{"compound": "Nb3C", "space_group": "Cmcm, no. 63", "method": "PBEsol", "Debye temperature from elastic constants [K]": 486.5}